An O atom (neighbours Ga at 1.84 Å (which has 4 O), In at 2.08 Å (5 O), In at 2.13 Å (5 O); 2.16 Å from the defect) at an O vacancy (charge +2; the missing O was bonded to 4 In; nearest metals In at 2.3 Å, In at 2.3 Å, In at 2.5 Å, In at 3.0 Å and In at 3.2 Å) in amorphous In-Ga oxide (In:Ga = 3:1) was studied in HSE06 on r²SCAN geometries (remark: such values missed their lab check; a learned potential made the glass; includes a lasting rearrangement of the glass), where its electric quadrupole coupling constant C_Q of the O-17 nucleus equals 6.25 MHz and its electric field gradient asymmetry parameter equals 0.18.
the gas-phase reaction HCl + Si(NH2)(OSiH3)3 → NH3 + SiCl(OSiH3)3 (second reactant: a molecular model of an amino group on oxide; surface modeled: silicon oxynitride) was studied in transition-state theory with Eckart tunneling on r²SCAN-D4//ωB97X-D3(BJ) (remark: not checked against measurements; overstated, as the saddle lies below the reactants), where its log₁₀ of the rate coefficient in cm³ molecule⁻¹ s⁻¹ at 100 °C in the high-pressure limit equals -15.6, its log₁₀ of the rate coefficient in cm³ molecule⁻¹ s⁻¹ at 200 °C in the high-pressure limit equals -15.4, its log₁₀ of the rate coefficient in cm³ molecule⁻¹ s⁻¹ at 300 °C in the high-pressure limit equals -15.2 and its log₁₀ of the rate coefficient in cm³ molecule⁻¹ s⁻¹ at 400 °C in the high-pressure limit equals -15.1.
O at the coincidence heterointerface formed by Ta-terminated trigonal Ta$_2$N(0001) and Cu(111) (area per solute 0.72 nm², supercell with 13:9 surface cells, rotation angle 13.9°, in-plane strains in Ta$_2$N of -1.2% and -1.2%) was studied in PBEsol (remark: the same calculation in r2SCAN missed its lab check; an idealized interface, with no sites tried inside the Ta2N; the conductor would break within itself first), where its Rice-Wang change in cleavage work per impurity atom (negative when embrittling), impurity left on the Cu side of the cleaved interface equals 0.48 eV.
The band of the antisymmetric deformation of SiH3 bonded to Si (2 modes per cell) at the reacting site after the step SiH4(g) → SiH3* + H* (at the two atoms of one dimer (bare Si and bare Si)) on clean (2 × 1) Si(001) surface (A$_{cell}$ = 2.4 nm²) was studied in rev-vdW-DF2 (remark: not checked against measurements; the product may have lower forms), where its surface-normal component of the infrared intensity per cell equals 3.6 km/mol.
Within harmonic transition-state theory on optB88-vdW//rev-vdW-DF2, the surface reaction CH$_2$CCH$_2$(ads) + O(ads) → CH$_2$CCH(ads) + OH(ads) on Mo(111) (remark: the same calculation in rev-vdW-DF2 missed its lab check on barriers) is found to have a log10 of the forward rate constant in site⁻¹ s⁻¹ at 200 °C and unit coverages of 2.8, a log10 of the forward rate constant in site⁻¹ s⁻¹ at 300 °C and unit coverages of 4.5, a log10 of the forward rate constant in site⁻¹ s⁻¹ at 400 °C and unit coverages of 5.8 and a log₁₀(k_−1/s⁻¹), reverse step, per site with θ = 1 for each reacting adsorbate, T = 300 °C of 3.9.
Within rev-vdW-DF2, a single P-for-Si substitution 3.1 Å beneath the terminating Ni layer of δ-Ni$_2$Si(100) (shortest axis b, longest axis c) (remark: this method missed its lab check on pure metals; the clean slab may be magnetic) is found to have a substitution energy of P for Si (P referenced to gas-phase PH$_3$ minus 3/2 H$_2$, Si to solid Si) of -0.10 eV.
Within r²SCAN + transition-state theory, vacant O site in amorphous In–Ga–Zn oxide (In:Ga:Zn = 3:2:1) (realization no. 8 of the 174-atom cell) (remark: a learned potential made the glass; not checked against measurements) is found to have a log10 of the defect diffusion coefficient in cm²/s for charge state +2 at 100 °C of -19.0, a log10 of the defect diffusion coefficient in cm²/s for charge state +2 at 200 °C of -15.3, a log10 of the defect diffusion coefficient in cm²/s for charge state +2 at 300 °C of -12.9 and a log10 of the defect diffusion coefficient in cm²/s for charge state +2 at 400 °C of -11.4.
wz-BeO with a cation-site Zn concentration of 8.33% (cell and ions relaxed to zero stress, single Be$_{44}$Zn$_4$O$_{48}$ SQS cell) was studied in LDA (remark: not checked against measurements), where its piezoelectric coupling coefficient k$_t$^2 equals 0.9 %.
Within harmonic transition-state theory on RPBE//rev-vdW-DF2, the reaction NH* → H* + N* on Co/Si-terminated CoSi(100) is found to have a log10 of the forward rate coefficient in s⁻¹ at 200 °C of -1.1, a log10 of the forward rate coefficient in s⁻¹ at 300 °C of 1.4, a log10 of the forward rate coefficient in s⁻¹ at 400 °C of 3.2 and a log₁₀(k_−1/s⁻¹), reverse step, per site with θ = 1 for each reacting adsorbate, T = 300 °C of 6.2.
Within r2SCAN, an O atom (bonded to 4 Zn; to 1 In and 3 Zn without the defect; 3.88 Å from the defect) at an O vacancy (charge +2; the missing O was bonded to 1 In and 3 Zn; nearest metals Zn at 2.0 Å, Zn at 2.3 Å, In at 2.6 Å, Zn at 2.7 Å and Zn at 3.3 Å) in amorphous In-Zn oxide (In:Zn = 1:3) (remark: such values missed their lab check; a learned potential made the glass) is found to have an electric quadrupole coupling constant C_Q of the O-17 nucleus of -3.04 MHz and an electric field gradient asymmetry parameter of 0.33.
Within rev-vdW-DF2, HfCpNCl2 adsorbed on Hf/N-terminated HfN(100) (remark: the program warned about an electronic state) is found to have a maximum C–C bond distance in the adsorbate of 1.44 angstrom, a longest intra-adsorbate Hf-Cl bond length of 2.94 angstrom and a d_Hf–N of the adsorbed species of 1.91 angstrom.
an isolated neutral He–Si atom pair (lowest electronic state located, positive if the negative end points away from Si) was studied in scalar-relativistic r²SCAN, where its dipole moment with the atoms 1.2 Å apart equals -1.82 D, its dipole moment with the atoms 1.3 Å apart equals -1.71 D, its dipole moment with the atoms 1.4 Å apart equals -1.57 D, its dipole moment with the atoms 1.5 Å apart equals -1.42 D, its dipole moment with the atoms 1.6 Å apart equals -1.26 D and its dipole moment with the atoms 1.8 Å apart equals -0.94 D.
Within rev-vdW-DF2, an ordered monolayer of the phosphonic acid C11H25O3P (R-PO(OH)2 → RPO3H* + ½ H2, R = undecyl) on pristine Cu(100) (surface density 5.26 molecules per nm², 2 in each cell) (remark: a proton has passed between the heads, so the equation gives their average form) is found to have a number of gauche defects in the chains of 0 per cell, a mean molecule–substrate bond count of 2.5 per molecule and a mean bond length between adsorbate O and surface Cu of 2.03 angstrom.
Within CCSD(T) with measured sublimation enthalpies and rev-vdW-DF2's formation energy of the solid, the reaction TaCp(CO)4(g) + 2 SiCl4(g) + 13/2 H2(g) → TaSi2(s) + 5/2 C2H4(g) + 4 CO(g) + 8 HCl(g) is found to have a reaction enthalpy at 298 K of 6.62 eV.
Within LAK + Boltzmann transport with a constant mean free path, TiNiGe (Pnma, orthorhombic) (after r2SCAN structural relaxation, unit cell with b < a < c) (remark: not checked against measurements) is found to have an orbital contribution to the transverse MR ratio (3-axis avg., B·λ = 100 T·nm) of 3.3 %, an orbital contribution to the transverse MR ratio (3-axis avg., B·λ = 1000 T·nm) of 120 %, an orbital Δρ$_∥$/ρ$_0$ averaged over three axes at Bℓ = 100 T·nm of 0.73 % and an orbital Δρ$_∥$/ρ$_0$ averaged over three axes at Bℓ = 1000 T·nm of 12 %.
Within LAK on r²SCAN geometries, an O atom (bonded to 1 Ga and 3 Zn; 2.97 Å from the defect) at an O vacancy (charge 0; the missing O was bonded to 2 In and 2 Zn; nearest metals Zn at 1.6 Å, Zn at 1.7 Å, In at 1.9 Å, In at 2.6 Å and Ga at 3.4 Å) in amorphous multicomponent oxide with In, Ga and Zn cations in a mole ratio of 2:1:2 (remark: such values missed their lab check; a learned potential made the glass) is found to have an electric quadrupole coupling constant C_Q of the O-17 nucleus of 2.28 MHz.